Relaxed structures from a DFT study of these cases:
- B on C's site with added H near the interface of SiO2 on 4H-SiC(11-20)
- B on C's site near the interface of SiO2 on 4H-SiC(11-20)

They can include metastable forms and reference structures, such as a clean host or a free molecule. Learned potentials proposed many of the starting structures, and made any amorphous part.

A periodic cell (BC79H5O57Si106, charge +2), relaxed in r2SCAN:
248
Lattice="10.6618 0 0 0 10.0772 0 0.455 0.5969 26.1351" pbc="T T T"
C 2.834 2.082 0.548
C 8.094 2.108 0.503
Si 2.811 0.164 0.601
C 4.559 7.082 0.639
C 6.418 9.519 0.64
Si 8.117 0.213 0.711
Si 1.026 2.632 0.743
C 0.939 4.528 0.746
Si 4.572 5.193 0.692
C 10.059 7.22 0.722
Si 6.35 7.622 0.652
C 1.097 9.513 0.739
Si 6.325 2.726 0.751
C 6.337 4.598 0.794
Si 9.926 5.349 0.75
Si 1.186 7.667 0.857
Si 9.027 2.725 2.107
Si 5.456 0.144 2.165
Si 0.134 0.169 2.2
C 5.467 2.032 2.243
C 0.128 2.052 2.239
Si 3.706 2.666 2.155
C 3.693 4.548 2.215
C 9.034 4.615 2.239
C 7.281 7.103 2.207
Si 3.727 7.711 2.225
Si 9.056 7.766 2.212
C 3.683 9.614 2.174
C 9.025 9.653 2.215
Si 1.92 5.157 2.254
Si 7.257 5.219 2.282
C 1.993 7.026 2.339
Si 2.81 0.161 3.717
Si 8.139 0.186 3.737
C 2.804 2.053 3.716
C 8.145 2.079 3.699
C 4.624 7.091 3.749
Si 6.39 7.723 3.743
C 1.039 9.6 3.738
C 6.37 9.606 3.719
Si 1.023 2.673 3.763
Si 6.363 2.674 3.759
C 1.027 4.553 3.788
C 6.36 4.563 3.792
Si 4.59 5.191 3.752
Si 9.921 5.203 3.772
C 9.927 7.104 3.759
Si 1.046 7.711 3.784
Si 0.147 0.156 5.274
Si 5.479 0.154 5.262
C 0.143 2.045 5.3
C 5.479 2.047 5.3
Si 3.702 2.673 5.261
Si 9.033 2.68 5.261
C 3.703 4.562 5.296
C 9.033 4.565 5.306
Si 1.929 5.191 5.298
Si 7.258 5.194 5.307
C 1.936 7.085 5.306
C 7.266 7.09 5.293
Si 3.711 7.713 5.271
Si 9.036 7.72 5.284
C 3.704 9.601 5.262
C 9.03 9.61 5.278
Si 8.145 0.155 6.807
C 2.818 2.049 6.814
C 8.146 2.047 6.818
Si 1.039 2.669 6.824
Si 6.37 2.669 6.828
C 1.042 4.554 6.839
Si 4.599 5.192 6.824
Si 9.929 5.19 6.825
C 4.599 7.085 6.814
C 9.928 7.086 6.826
Si 1.043 7.711 6.81
Si 6.371 7.71 6.816
C 1.04 9.599 6.818
C 6.371 9.597 6.813
Si 2.818 10.231 6.791
C 6.372 4.558 6.85
Si 3.711 2.677 8.343
C 1.931 7.079 8.336
Si 3.708 7.707 8.331
Si 9.027 7.704 8.341
C 3.708 9.598 8.333
Si 0.147 10.228 8.345
Si 5.486 10.224 8.343
C 0.151 2.04 8.377
C 5.487 2.042 8.385
Si 9.04 2.663 8.352
C 9.042 4.549 8.37
C 3.719 4.562 8.381
Si 1.938 5.184 8.354
Si 7.269 5.183 8.369
C 7.26 7.077 8.369
C 9.037 9.592 8.352
Si 1.018 7.704 9.827
Si 2.814 10.25 9.839
C 8.158 2.03 9.916
C 2.823 2.065 9.888
Si 1.042 2.657 9.906
Si 6.384 2.656 9.915
C 1.053 4.539 9.904
C 6.393 4.545 9.931
Si 4.623 5.188 9.908
Si 9.94 5.173 9.883
C 4.616 7.074 9.878
C 9.905 7.068 9.886
Si 6.38 7.699 9.896
C 1.042 9.594 9.89
C 6.386 9.586 9.897
Si 8.162 10.213 9.881
C 1.912 7.065 11.295
Si 3.659 7.756 11.321
C 3.703 9.621 11.338
Si 3.724 2.636 11.432
Si 9.051 2.643 11.441
C 9.072 4.533 11.445
Si 1.965 5.172 11.405
Si 9.062 7.689 11.428
C 9.059 9.571 11.431
Si 5.485 10.212 11.411
Si 10.838 10.188 11.443
C 5.501 2.031 11.486
C 10.817 2.005 11.487
C 3.756 4.571 11.494
Si 7.288 5.155 11.455
C 7.246 7.052 11.493
C 2.809 1.92 12.915
Si 10.016 5.158 12.929
Si 1.2 7.649 12.88
Si 2.862 10.101 12.922
Si 8.158 10.192 12.939
C 8.148 2.017 13.017
Si 1.08 2.616 13.005
Si 6.379 2.619 13.048
C 1.129 4.497 12.977
C 10.039 7.042 12.971
Si 6.346 7.692 13.017
C 1.087 9.52 13.031
C 6.394 9.575 12.954
C 6.442 4.532 13.051
Si 4.648 5.059 13.094
B 4.175 7.33 13.202
C 2.684 6.845 13.918
C 3.93 9.222 14.238
Si 3.633 2.415 14.448
Si 2.185 5.146 14.396
Si 9.087 7.699 14.406
C 9.065 9.523 14.432
Si 9.065 2.683 14.464
C 9.138 4.605 14.504
Si 7.351 5.227 14.536
Si 5.527 10.094 14.523
Si 10.79 10.158 14.529
C 5.422 1.903 14.585
C 10.809 1.98 14.575
C 3.825 4.284 14.61
C 7.331 7.096 14.573
Si 3.339 7.875 15.236
H 8.558 9.884 15.336
H 2.952 1.868 15.645
O 1.174 5.223 15.692
O 10.091 7.042 15.802
O 6.254 9.391 15.838
O 0.482 2.473 15.943
O 5.555 2.534 15.923
O 6.449 4.925 15.874
Si 10.23 5.247 15.863
O 8.589 2.339 16.014
Si 5.045 4.108 16.027
O 0.521 9.495 16.01
O 4.776 7.275 16.145
Si 6.475 7.801 16.068
O 2.285 7.757 16.445
Si 0.7 8.007 16.598
H 4.567 6.588 16.819
Si 9.855 2.783 16.962
O 9.857 4.43 17.205
O 4.364 4.675 17.39
O 7.135 7.442 17.484
O 0.441 7.483 18.067
O 9.86 2.051 18.365
Si 4.341 4.421 19.018
Si 7.077 8.117 19.003
O 5.556 8.701 18.999
O 2.841 8.236 19.141
O 8.377 9.097 19.067
O 3.85 2.931 19.286
Si 1.266 7.954 19.415
O 5.862 4.607 19.494
O 3.825 10.511 19.586
O 7.732 2.816 19.704
O 3.371 5.499 19.714
O 0.422 9.292 19.735
Si 4.154 8.963 19.789
Si 9.238 2.291 19.858
Si 3.254 1.77 20.236
O 1.647 1.926 20.247
O 7.252 7.133 20.241
Si 9.529 9.456 20.191
O 1.167 6.736 20.458
O 9.261 0.89 20.628
Si 6.793 3.808 20.559
O 10.149 3.295 20.715
Si 2.336 5.727 20.968
Si 0.941 2.925 21.318
O 7.708 4.866 21.336
O 4.339 8.525 21.323
O 1.742 4.321 21.415
O 9.442 8.52 21.465
O 5.879 3.074 21.628
Si 7.198 6.348 21.664
O 3.668 1.836 21.788
O 3.085 6.399 22.22
O 5.668 6.383 22.169
Si 4.389 7.329 22.425
Si 4.983 2.204 22.639
O 0.95 2.232 22.781
O 8.128 6.911 22.848
O 5.793 0.882 23.028
Si 8.875 8.338 22.952
O 7.813 9.486 23.28
O 8.006 2.004 23.91
O 4.458 7.956 23.894
Si 7.087 0.664 23.975
O 4.575 3.009 23.96
O 10.013 3.725 24.024
O 10.121 8.299 23.973
Si 0.831 3.088 24.157
O 2.206 3.97 24.302
O 7.578 4.546 24.421
Si 8.612 3.274 24.726
Si 3.638 3.68 25.083
Si 3.974 8.367 25.371
Si 10.308 8.994 25.413
O 4.294 5.117 25.508
Si 7.774 5.786 25.483
O 7.462 7.415 25.46
O 0.981 9.956 25.511
O 3.868 10.001 25.457
O 9.153 10.125 25.525
O 6.422 10.527 25.45
O 0.744 2.433 25.635
O 9.386 5.643 25.647
H 5.994 2.904 25.727
O 2.488 7.743 25.671
H 1.92 5.522 26.011

A periodic cell (BC79H5O57Si106, charge +2), relaxed in r2SCAN:
248
Lattice="10.6618 0 0 0 10.0772 0 0.455 0.5969 26.1351" pbc="T T T"
C 8.092 2.109 0.502
Si 2.808 0.165 0.603
C 2.826 2.082 0.556
C 4.555 7.082 0.628
Si 6.348 7.622 0.646
C 6.417 9.518 0.631
Si 8.116 0.213 0.707
C 0.936 4.529 0.746
Si 4.568 5.19 0.685
C 10.058 7.221 0.722
C 1.095 9.515 0.74
Si 1.021 2.635 0.75
Si 6.323 2.726 0.75
C 6.334 4.598 0.792
Si 9.924 5.351 0.751
Si 1.184 7.669 0.858
Si 9.024 2.727 2.108
Si 5.454 0.146 2.159
Si 0.132 0.171 2.201
C 5.464 2.034 2.241
C 0.124 2.054 2.243
Si 3.703 2.668 2.158
C 3.69 4.551 2.211
C 9.031 4.617 2.238
C 7.278 7.104 2.201
Si 3.725 7.712 2.221
Si 9.054 7.768 2.211
C 3.682 9.615 2.172
C 9.023 9.655 2.211
Si 1.918 5.159 2.254
Si 7.254 5.221 2.281
C 1.992 7.028 2.338
Si 2.809 0.164 3.717
Si 8.137 0.19 3.735
C 2.802 2.056 3.716
C 8.142 2.082 3.698
C 4.622 7.094 3.746
Si 6.388 7.726 3.74
C 1.038 9.603 3.738
C 6.368 9.61 3.713
Si 1.021 2.676 3.766
Si 6.361 2.677 3.758
C 1.025 4.556 3.788
C 6.358 4.566 3.791
Si 4.588 5.195 3.75
Si 9.919 5.207 3.773
C 9.924 7.107 3.758
Si 1.044 7.714 3.784
Si 0.145 0.16 5.274
Si 5.477 0.159 5.259
C 0.141 2.05 5.301
C 5.477 2.052 5.298
Si 3.7 2.677 5.261
Si 9.03 2.684 5.261
C 3.701 4.566 5.294
C 9.031 4.57 5.305
Si 1.927 5.196 5.299
Si 7.256 5.199 5.307
C 1.934 7.09 5.306
C 7.264 7.094 5.29
Si 3.709 7.717 5.27
Si 9.033 7.725 5.283
C 3.702 9.605 5.26
C 9.027 9.615 5.276
Si 2.816 0.159 6.791
Si 8.143 0.161 6.806
C 2.816 2.054 6.813
C 8.144 2.053 6.817
Si 1.037 2.675 6.825
Si 6.368 2.675 6.827
C 1.04 4.561 6.84
C 6.37 4.564 6.849
Si 4.597 5.198 6.823
Si 9.927 5.196 6.825
C 4.597 7.091 6.812
C 9.925 7.092 6.825
Si 1.04 7.717 6.812
Si 6.368 7.716 6.814
C 1.038 9.605 6.817
C 6.369 9.603 6.809
Si 3.71 2.684 8.343
C 1.928 7.086 8.339
Si 3.706 7.715 8.332
Si 9.023 7.712 8.341
C 3.707 9.605 8.331
Si 0.146 10.236 8.345
Si 5.485 10.231 8.341
C 0.15 2.048 8.378
C 5.486 2.049 8.382
Si 9.038 2.671 8.352
C 3.717 4.569 8.379
C 9.04 4.557 8.37
Si 1.936 5.192 8.357
Si 7.266 5.191 8.37
C 7.256 7.085 8.367
C 9.035 9.6 8.35
Si 1.014 7.712 9.832
Si 2.814 10.258 9.839
C 8.157 2.039 9.915
C 2.821 2.073 9.886
Si 1.042 2.667 9.907
Si 6.381 2.665 9.913
C 1.052 4.549 9.907
C 6.391 4.554 9.931
Si 4.62 5.197 9.909
Si 9.937 5.182 9.884
C 4.611 7.083 9.879
C 9.902 7.077 9.885
Si 6.376 7.708 9.896
C 1.042 9.603 9.887
C 6.384 9.595 9.893
Si 8.159 10.222 9.88
C 1.904 7.074 11.305
Si 3.65 7.763 11.324
C 3.702 9.63 11.339
Si 3.723 2.647 11.43
Si 9.051 2.654 11.44
C 9.071 4.544 11.447
Si 1.963 5.182 11.411
Si 9.059 7.7 11.427
C 9.06 9.582 11.428
Si 5.486 10.221 11.41
Si 10.837 10.202 11.436
C 5.5 2.041 11.481
C 10.817 2.019 11.488
C 3.754 4.579 11.491
Si 7.286 5.167 11.457
C 7.242 7.063 11.49
C 2.807 1.938 12.912
Si 10.014 5.171 12.932
Si 1.199 7.667 12.892
C 6.396 9.586 12.948
Si 2.861 10.122 12.922
Si 8.159 10.202 12.937
C 8.149 2.026 13.012
Si 1.082 2.631 13.01
Si 6.378 2.633 13.042
C 1.129 4.515 12.991
C 10.035 7.056 12.974
Si 6.353 7.703 13.023
C 1.085 9.537 13.013
C 6.443 4.542 13.051
Si 4.65 5.072 13.092
B 4.159 7.308 13.189
C 2.652 6.893 13.973
C 3.918 9.279 14.248
Si 3.641 2.434 14.443
Si 2.19 5.169 14.41
Si 9.059 7.712 14.392
C 9.072 9.534 14.439
Si 9.061 2.686 14.461
C 9.136 4.607 14.504
Si 7.34 5.24 14.547
Si 5.541 10.118 14.524
Si 10.799 10.158 14.506
C 5.428 1.924 14.568
C 10.809 1.98 14.582
C 3.825 4.304 14.606
C 7.322 7.107 14.573
Si 3.519 7.852 15.241
H 8.555 9.892 15.337
H 2.958 1.885 15.638
O 1.178 5.249 15.717
O 10.098 7.033 15.804
O 6.296 9.432 15.823
O 5.56 2.554 15.897
O 6.459 4.925 15.89
Si 10.227 5.227 15.861
O 8.577 2.34 16.009
O 0.471 2.468 15.958
Si 5.039 4.132 16.035
O 0.605 9.428 15.953
O 4.817 7.306 16.092
Si 6.391 7.806 16.064
O 2.393 7.781 16.554
Si 0.689 7.957 16.564
Si 9.833 2.779 16.966
O 9.85 4.426 17.212
O 4.311 4.514 17.41
O 7.151 7.489 17.459
H 2.769 7.876 17.531
O 0.493 7.435 18.048
O 9.813 2.052 18.373
Si 4.335 4.363 19.021
Si 7.11 8.113 18.974
O 2.862 8.168 18.958
O 5.593 8.735 19.045
O 8.414 9.095 19.068
O 3.864 2.881 19.38
Si 1.272 7.927 19.413
O 5.852 4.585 19.499
O 3.703 10.444 19.566
O 3.362 5.452 19.72
Si 4.155 8.931 19.749
O 0.456 9.277 19.702
O 7.685 2.753 19.77
Si 9.209 2.276 19.874
O 7.298 7.114 20.204
Si 9.559 9.447 20.189
Si 3.218 1.718 20.273
O 1.615 1.907 20.273
O 1.247 6.77 20.504
O 9.306 0.875 20.642
Si 6.755 3.788 20.585
O 10.115 3.292 20.723
Si 2.364 5.68 20.993
Si 0.901 2.91 21.332
O 7.685 4.847 21.346
O 4.173 8.439 21.268
O 1.695 4.307 21.421
O 9.508 8.502 21.459
Si 7.219 6.351 21.638
O 5.806 3.099 21.658
O 3.659 1.717 21.816
O 5.694 6.444 22.142
O 3.123 6.285 22.272
Si 4.368 7.301 22.426
Si 4.964 2.16 22.654
O 0.929 2.22 22.796
O 8.16 6.905 22.819
Si 8.909 8.329 22.939
O 5.827 0.863 23.006
O 7.852 9.486 23.251
O 8.02 2.004 23.905
O 4.433 7.978 23.87
Si 7.117 0.653 23.965
O 4.545 2.943 23.983
O 10.012 3.736 24.029
O 10.14 8.29 23.975
Si 0.824 3.087 24.166
O 2.202 3.964 24.302
O 7.576 4.547 24.419
Si 8.612 3.277 24.727
Si 3.629 3.666 25.091
O 7.457 7.415 25.449
Si 3.969 8.374 25.364
Si 10.31 8.994 25.415
O 6.432 10.511 25.431
O 4.299 5.102 25.498
Si 7.772 5.786 25.483
O 0.978 9.961 25.513
O 3.867 10.008 25.456
O 9.149 10.121 25.518
O 0.735 2.435 25.644
O 9.382 5.647 25.648
H 5.997 2.898 25.724
O 2.484 7.748 25.667
H 1.919 5.521 26.01

A periodic cell (BC79H5O57Si106, charge +2), relaxed in r2SCAN:
248
Lattice="10.6618 0 0 0 10.0772 0 0.455 0.5969 26.1351" pbc="T T T"
C 8.096 2.11 0.505
Si 2.812 0.166 0.6
C 2.835 2.085 0.551
C 4.559 7.085 0.634
C 6.421 9.521 0.641
Si 8.12 0.215 0.711
Si 1.028 2.636 0.747
C 0.94 4.531 0.747
Si 4.573 5.196 0.69
C 10.06 7.223 0.722
Si 6.351 7.625 0.651
C 1.097 9.517 0.738
Si 6.327 2.728 0.752
C 6.338 4.6 0.794
Si 9.927 5.353 0.751
Si 1.187 7.67 0.857
Si 9.029 2.729 2.107
Si 5.457 0.147 2.164
Si 0.136 0.172 2.2
C 5.468 2.035 2.243
C 0.129 2.056 2.241
Si 3.707 2.67 2.156
C 3.694 4.552 2.215
C 9.035 4.618 2.239
C 7.282 7.105 2.206
Si 3.728 7.714 2.222
Si 9.057 7.769 2.211
C 3.684 9.618 2.173
C 9.027 9.656 2.215
Si 1.921 5.161 2.253
Si 7.258 5.222 2.281
C 1.995 7.03 2.339
Si 2.811 0.165 3.716
Si 8.14 0.191 3.736
C 2.806 2.057 3.716
C 8.146 2.083 3.699
C 4.625 7.095 3.747
Si 6.391 7.727 3.742
C 1.041 9.604 3.738
C 6.372 9.61 3.718
Si 1.025 2.677 3.764
Si 6.365 2.678 3.758
C 1.029 4.557 3.788
C 6.362 4.567 3.792
Si 4.591 5.196 3.751
Si 9.923 5.207 3.772
C 9.928 7.108 3.759
Si 1.047 7.715 3.784
Si 0.148 0.161 5.273
Si 5.48 0.159 5.26
C 0.144 2.05 5.301
C 5.48 2.052 5.298
Si 3.703 2.678 5.26
Si 9.034 2.684 5.26
C 3.704 4.566 5.295
C 9.034 4.57 5.305
Si 1.93 5.196 5.298
Si 7.259 5.199 5.306
C 1.937 7.09 5.306
C 7.267 7.094 5.292
Si 3.712 7.717 5.269
Si 9.037 7.724 5.283
C 3.705 9.606 5.26
C 9.031 9.615 5.277
Si 2.819 0.159 6.789
Si 8.146 0.16 6.805
C 2.818 2.054 6.813
C 8.147 2.053 6.817
Si 1.04 2.674 6.823
Si 6.371 2.675 6.826
C 1.042 4.56 6.838
C 6.373 4.563 6.849
Si 4.6 5.198 6.822
Si 9.93 5.195 6.824
C 4.6 7.091 6.812
C 9.928 7.091 6.825
Si 1.044 7.716 6.811
Si 6.371 7.715 6.814
C 1.041 9.604 6.818
C 6.373 9.602 6.811
Si 3.712 2.684 8.341
C 1.931 7.085 8.337
Si 3.708 7.713 8.329
Si 9.027 7.71 8.341
C 3.709 9.604 8.33
Si 0.148 10.234 8.345
Si 5.486 10.23 8.34
C 0.152 2.046 8.376
C 5.488 2.047 8.382
Si 9.041 2.669 8.35
C 3.719 4.568 8.379
C 9.043 4.555 8.37
Si 1.938 5.191 8.354
Si 7.27 5.189 8.368
C 7.26 7.083 8.368
C 9.037 9.598 8.351
Si 1.017 7.71 9.829
Si 2.813 10.258 9.835
C 8.158 2.037 9.915
C 2.822 2.073 9.884
Si 1.042 2.665 9.904
Si 6.384 2.663 9.909
C 1.053 4.547 9.904
C 6.393 4.551 9.93
Si 4.622 5.195 9.906
Si 9.94 5.181 9.883
C 4.616 7.081 9.875
C 9.905 7.076 9.886
Si 6.381 7.703 9.895
C 1.043 9.6 9.89
C 6.388 9.591 9.895
Si 8.164 10.22 9.879
C 1.91 7.073 11.298
Si 3.655 7.766 11.315
C 3.7 9.632 11.332
Si 3.721 2.644 11.428
Si 9.054 2.652 11.437
C 9.072 4.541 11.446
Si 1.964 5.181 11.406
Si 9.065 7.695 11.431
C 9.062 9.578 11.428
Si 5.482 10.219 11.399
Si 10.841 10.194 11.444
C 5.5 2.037 11.479
C 10.818 2.012 11.485
C 3.755 4.578 11.491
Si 7.29 5.164 11.452
C 7.248 7.058 11.492
C 2.806 1.926 12.911
Si 10.016 5.168 12.931
Si 1.212 7.651 12.895
C 6.407 9.572 12.949
Si 2.858 10.105 12.921
Si 8.167 10.203 12.933
C 8.148 2.027 13.014
Si 1.079 2.627 13.003
Si 6.382 2.632 13.03
C 1.13 4.507 12.979
C 6.438 4.541 13.05
C 10.037 7.051 12.976
Si 6.331 7.682 13.014
C 1.086 9.525 13.035
Si 4.639 5.068 13.093
B 4.172 7.372 13.195
C 2.708 6.851 13.922
C 3.927 9.202 14.219
Si 3.629 2.43 14.439
Si 2.193 5.161 14.399
Si 9.082 7.707 14.414
C 9.063 9.532 14.426
Si 5.481 10.121 14.434
Si 9.065 2.694 14.463
C 9.134 4.615 14.506
Si 7.345 5.232 14.535
Si 10.789 10.167 14.531
C 5.425 1.917 14.561
C 10.807 1.99 14.572
C 3.829 4.287 14.607
C 7.32 7.109 14.575
Si 3.426 7.829 15.283
H 8.57 9.898 15.333
H 2.971 1.87 15.643
O 1.173 5.24 15.687
O 10.084 7.055 15.799
O 0.483 2.484 15.94
O 5.585 2.539 15.89
O 6.445 4.948 15.885
Si 10.232 5.264 15.863
O 6.279 9.431 15.885
O 8.59 2.342 16.014
Si 5.035 4.122 16.036
O 0.489 9.52 16.025
O 4.788 7.287 16.075
Si 6.369 7.616 16.09
O 2.282 7.804 16.417
Si 0.71 8.026 16.587
H 6.167 9.945 16.704
Si 9.858 2.794 16.961
O 9.857 4.44 17.202
O 4.322 4.503 17.41
O 7.135 7.432 17.485
O 0.452 7.478 18.051
O 9.852 2.059 18.363
Si 4.335 4.381 19.028
Si 7.077 8.092 19.008
O 5.586 8.769 18.957
O 2.858 8.208 19.138
O 8.392 9.054 19.061
O 3.87 2.899 19.38
Si 1.281 7.931 19.4
O 5.858 4.599 19.495
O 3.807 10.484 19.611
O 7.719 2.793 19.715
O 3.364 5.465 19.716
O 0.437 9.27 19.732
Si 4.17 8.94 19.775
Si 9.23 2.276 19.86
Si 9.544 9.429 20.184
Si 3.244 1.735 20.288
O 1.637 1.902 20.277
O 7.194 7.133 20.267
O 1.164 6.713 20.442
O 9.26 0.864 20.608
Si 6.779 3.795 20.562
O 10.136 3.275 20.727
Si 2.332 5.707 20.962
Si 0.929 2.913 21.333
O 7.704 4.853 21.334
O 4.405 8.469 21.291
O 1.726 4.309 21.43
O 9.447 8.497 21.46
O 5.858 3.064 21.631
Si 7.185 6.326 21.685
O 3.656 1.778 21.839
O 5.667 6.335 22.221
O 3.077 6.395 22.211
Si 4.393 7.302 22.426
Si 4.982 2.187 22.655
O 0.939 2.221 22.797
O 8.13 6.902 22.851
Si 8.882 8.327 22.95
O 5.811 0.875 23.033
O 7.829 9.482 23.277
O 8.021 2.002 23.912
O 4.442 7.964 23.881
Si 7.105 0.659 23.977
O 4.583 3.001 23.973
O 10.018 3.735 24.032
O 10.127 8.294 23.973
Si 0.831 3.088 24.165
O 2.21 3.966 24.303
O 7.581 4.546 24.422
Si 8.617 3.276 24.728
Si 3.64 3.679 25.087
Si 3.973 8.371 25.365
Si 10.31 8.994 25.412
O 6.43 10.525 25.449
O 4.294 5.118 25.508
Si 7.775 5.788 25.483
O 7.462 7.418 25.459
O 0.981 9.96 25.511
O 3.87 10.005 25.456
O 9.153 10.124 25.524
O 0.743 2.435 25.643
O 9.386 5.648 25.649
H 5.999 2.902 25.728
O 2.487 7.747 25.671
H 1.922 5.524 26.011

A periodic cell (BC79H5O57Si106, charge +1, net moment 1 μB), relaxed in r2SCAN:
248
Lattice="10.6618 0 0 0 10.0772 0 0.455 0.5969 26.1351" pbc="T T T"
C 8.087 2.099 0.505
Si 2.804 0.154 0.609
C 2.823 2.072 0.555
C 4.552 7.071 0.633
C 6.412 9.508 0.637
Si 8.111 0.202 0.714
C 0.931 4.518 0.748
Si 4.564 5.18 0.691
C 10.054 7.211 0.724
Si 6.344 7.611 0.652
C 1.09 9.504 0.744
Si 1.016 2.622 0.751
Si 6.318 2.715 0.756
C 6.33 4.587 0.795
Si 9.919 5.34 0.757
Si 1.181 7.657 0.861
Si 9.019 2.715 2.115
Si 5.449 0.134 2.168
Si 0.128 0.158 2.208
C 0.119 2.042 2.242
C 5.46 2.022 2.244
Si 3.698 2.656 2.162
C 3.686 4.538 2.213
C 9.027 4.605 2.24
C 7.274 7.092 2.204
Si 3.721 7.699 2.227
Si 9.05 7.756 2.217
C 3.677 9.604 2.177
C 9.018 9.643 2.216
Si 1.913 5.147 2.258
Si 7.249 5.209 2.287
C 1.987 7.016 2.339
Si 2.804 0.15 3.727
Si 8.133 0.177 3.744
C 2.797 2.042 3.716
C 8.137 2.069 3.7
C 4.618 7.08 3.746
Si 6.384 7.713 3.748
C 1.033 9.59 3.741
C 6.363 9.597 3.719
Si 1.016 2.663 3.771
Si 6.356 2.664 3.765
C 1.02 4.543 3.787
C 6.354 4.554 3.792
Si 4.583 5.181 3.755
Si 9.914 5.194 3.779
C 9.92 7.095 3.76
Si 1.04 7.7 3.79
Si 0.141 0.146 5.283
Si 5.472 0.144 5.272
C 0.136 2.035 5.301
C 5.473 2.038 5.3
Si 3.694 2.661 5.267
Si 9.025 2.671 5.269
C 3.696 4.551 5.291
C 9.026 4.556 5.305
Si 1.922 5.18 5.303
Si 7.251 5.185 5.314
C 1.93 7.075 5.306
C 7.26 7.081 5.292
Si 3.706 7.702 5.277
Si 9.029 7.711 5.291
C 3.697 9.59 5.267
C 9.022 9.602 5.281
C 2.811 2.036 6.811
C 8.139 2.04 6.819
Si 1.032 2.659 6.831
Si 6.363 2.661 6.837
C 1.034 4.545 6.836
C 6.366 4.55 6.849
Si 4.592 5.18 6.825
Si 9.922 5.182 6.831
C 4.593 7.073 6.808
C 9.921 7.079 6.826
Si 1.037 7.701 6.819
Si 6.364 7.701 6.825
C 1.033 9.589 6.821
C 6.364 9.589 6.817
Si 2.812 10.218 6.808
Si 8.138 10.224 6.818
Si 3.703 2.658 8.349
C 1.924 7.069 8.335
Si 3.705 7.692 8.338
C 3.703 9.581 8.346
C 5.482 2.034 8.383
C 10.806 2.032 8.376
Si 9.033 2.659 8.36
C 3.71 4.545 8.366
C 9.036 4.545 8.368
Si 1.932 5.175 8.358
Si 7.262 5.179 8.377
C 7.254 7.073 8.369
Si 9.02 7.699 8.351
C 9.029 9.588 8.357
Si 5.48 10.215 8.361
Si 10.804 10.22 8.357
Si 1.015 7.695 9.839
C 2.814 2.025 9.878
C 8.153 2.032 9.916
Si 1.042 2.648 9.91
Si 6.376 2.655 9.924
C 1.046 4.532 9.897
C 6.391 4.543 9.928
Si 4.612 5.168 9.904
Si 9.935 5.173 9.888
C 4.611 7.06 9.86
C 9.898 7.068 9.889
Si 6.372 7.693 9.911
C 1.032 9.584 9.896
C 6.375 9.583 9.907
Si 2.813 10.215 9.875
Si 8.15 10.213 9.895
C 1.916 7.055 11.295
Si 3.714 2.628 11.41
Si 9.05 2.656 11.444
C 3.737 4.504 11.438
C 9.069 4.547 11.443
Si 1.972 5.163 11.4
Si 3.687 7.694 11.355
Si 9.044 7.697 11.435
C 3.704 9.583 11.396
C 9.046 9.581 11.439
Si 5.479 10.212 11.442
Si 10.827 10.2 11.448
C 5.497 2.03 11.482
C 10.815 2.021 11.487
Si 7.278 5.175 11.465
C 7.228 7.073 11.505
C 2.801 1.962 12.901
Si 10.018 5.185 12.926
Si 1.224 7.677 12.88
C 8.156 2.029 13.01
Si 1.086 2.651 13.008
Si 6.389 2.651 13.04
C 1.131 4.534 12.986
C 6.45 4.529 13.035
Si 4.638 5.064 13.025
C 10.046 7.067 12.969
C 1.08 9.547 13.009
C 6.372 9.614 12.989
Si 2.849 10.164 12.966
Si 8.139 10.209 12.956
B 4.289 7.016 13.101
Si 6.268 7.726 13.053
C 2.674 6.943 13.951
Si 3.641 2.453 14.44
Si 2.21 5.212 14.397
Si 9.06 7.727 14.38
C 9.076 9.547 14.443
C 3.812 9.565 14.446
Si 9.063 2.701 14.453
C 9.134 4.622 14.496
Si 7.327 5.266 14.526
Si 10.8 10.169 14.502
C 5.448 1.985 14.575
C 10.811 1.994 14.576
C 3.812 4.309 14.584
C 7.336 7.13 14.568
Si 5.526 10.194 14.57
Si 3.576 7.924 15.134
H 8.558 9.896 15.344
H 2.96 1.896 15.632
O 1.185 5.265 15.704
Si 10.235 5.248 15.843
O 10.115 7.047 15.796
O 6.32 9.471 15.832
O 5.567 2.615 15.903
O 6.446 4.976 15.877
O 0.614 9.443 15.949
O 8.583 2.358 16.007
O 0.479 2.48 15.953
Si 5.023 4.185 16.002
Si 6.408 7.839 16.043
O 4.83 7.365 16.052
O 2.421 7.784 16.495
Si 0.725 7.962 16.531
Si 9.844 2.803 16.951
O 9.864 4.448 17.201
O 4.309 4.563 17.398
H 2.81 7.824 17.423
O 7.145 7.511 17.456
O 0.534 7.453 18.025
O 9.83 2.078 18.364
Si 4.338 4.388 18.998
Si 7.112 8.13 18.964
O 2.882 8.187 18.999
O 5.603 8.759 19.063
O 8.418 9.109 19.072
O 3.862 2.909 19.367
Si 1.293 7.94 19.394
O 5.853 4.594 19.497
O 3.725 10.472 19.574
O 3.37 5.469 19.72
O 0.462 9.28 19.701
O 7.696 2.765 19.762
Si 4.163 8.954 19.761
Si 9.223 2.292 19.859
O 7.303 7.125 20.196
Si 9.569 9.46 20.183
Si 3.225 1.745 20.261
O 1.62 1.926 20.267
O 1.234 6.772 20.482
O 9.324 0.892 20.631
Si 6.76 3.796 20.574
O 10.12 3.31 20.721
Si 2.362 5.7 20.979
Si 0.906 2.928 21.325
O 7.685 4.856 21.34
O 4.207 8.485 21.293
O 1.706 4.323 21.424
O 9.508 8.529 21.464
Si 7.217 6.361 21.623
O 5.828 3.093 21.655
O 3.657 1.752 21.81
O 5.692 6.449 22.134
O 3.115 6.322 22.256
Si 4.374 7.319 22.421
Si 4.966 2.172 22.648
O 0.928 2.231 22.787
O 8.157 6.911 22.809
Si 8.903 8.335 22.936
O 5.814 0.866 23.015
O 7.839 9.483 23.26
O 8.013 1.998 23.91
O 4.44 7.966 23.881
Si 7.104 0.651 23.97
O 4.55 2.957 23.979
O 10.007 3.729 24.034
O 10.13 8.287 23.978
Si 0.822 3.085 24.164
O 2.2 3.961 24.304
O 7.573 4.54 24.421
Si 8.607 3.269 24.733
Si 3.627 3.661 25.093
Si 3.967 8.362 25.37
Si 10.304 8.984 25.42
O 6.426 10.507 25.438
O 4.293 5.098 25.503
Si 7.766 5.777 25.488
O 7.451 7.405 25.453
O 0.973 9.95 25.516
O 3.863 9.997 25.461
O 9.145 10.113 25.524
O 0.736 2.425 25.639
H 5.993 2.892 25.727
O 9.377 5.638 25.651
O 2.48 7.739 25.668
H 1.913 5.511 26.012
